Calculations on copper antimony disulphide (CuSbS₂) [Pnma] with HSE06+D3 yield a magnetic moment of 0.00 μB per atom.
With r2SCAN+rVV10, we obtain for CsAuIBr₂ [I4/mmm] a magnetic moment of 0.00 μB per atom.
Calculations on the sodium lithium nickel nitride NaLi₂Ni₂N₂ [Cmmm] with r2SCAN+rVV10 yield a magnetic moment of 0.00 μB per atom.
With DFT-HSE06, we obtain for YGeSbO₆ [P312] a computed least direct gap of 5.86 eV, a computed band gap with spin-orbit coupling of 5.61 eV, a density of 5.79 g/cm³ and an energy above competing phases of -23 meV/atom.